We ran r²SCAN+rVV10 on the (0001) NaLa2BiSeS surface [No. 160] (remark: may be polar) and found that its specific surface energy is 0.56 J/m2.
We ran r²SCAN+rVV10 on the (11-2) InSi2P surface [No. 4] (remark: may be polar) and found that its specific surface energy is 1.16 J/m2.
We ran r²SCAN on the (01-18) Sc2HfB4N surface [No. 166] and found that its specific surface energy is 2.37 J/m2.
We ran r²SCAN on the (001) CuGa2AsSe2 surface [No. 119] and found that its specific surface energy is 0.35 J/m2.
We ran r²SCAN+rVV10 on the (01-18) ZnBeTeSe surface [No. 160] and found that its specific surface energy is 0.58 J/m2.
When the (10-17) surface of LaSb3Te6 [R3m] is calculated with r²SCAN+rVV10, the specific surface energy is 0.46 J/m2.
When the (10-11) surface of CaNb2O6 [P-3] is calculated with r²SCAN+U, the specific surface energy is 0.76 J/m2.
When the (011) Se8S surface [No. 13] is calculated with r²SCAN+rVV10, the specific surface energy is 0.17 J/m2.